GGA-PBEsol run on ordered K0.5Li0.5Se (space group P6_3/mmc, #194) finished: formation energy = -0.83 eV per atom